{"formula": "Ir1 Pt3 Si4", "sg": "#8", "xc": "DFT (PBEsol)", "density of states within about 0.4 eV of the Fermi energy [states/eV per atom]": 0.222}